First-principles data

optB88-vdW gives a thin film exposing the (001) face of In2 Pd1 Sc1 (≈11-Å-thick layer with the outermost In substituted by Al, indices in the ordered crystal's lattice basis) a work function of 4.0 eV. r2SCAN+SOC predicts that the As1 Bi1 Ca2(110) surface (space group P4/mmm) (film thickness 5.0 Å) has a surface energy of 0.5 J/m². r2SCAN+rVV10 predicts that S_O (5-fold site) in high-temperature hexagonal BaAl2O4 (substituted fraction x = 1/24) has a substitution energy of 3.5 eV. HSE06 predicts that the Ga1 Mg1 Ru1(110) surface (space group I4mm) (film thickness 6.7 Å) has a work function of 4.1 eV. r2SCAN gives neutral V_Al (next to 9 Al, 1 Ni and 1 Ru) in Al12 Ni1 Ru1 (space group Amm2) (28 atoms per supercell) (remark: doubtful: a label or description may not fit the structure that was computed) a density of states within about 0.4 eV of the Fermi level of 0.340 states/eV per atom. PBEsol predicts that Fe4 Ru1 V5 (space group P4/mmm) has a lowest optical phonon at the zone centre (negative if imaginary) of 67.05 cm⁻¹. HSE06 predicts that Co_Pt in Mo1 Pt3 Ru3 Ta1 (space group P-6m2) (substituted fraction x = 1/9) has a substitution energy of 1.3 eV. vdW-DF-C09 gives Hf_Sc in Ga3 Ir2 Sc3 (space group P31m) (substituted fraction x = 1/9) (remark: doubtful: it includes the strain energy of another functional's geometry) a substitution energy of 0.1 eV.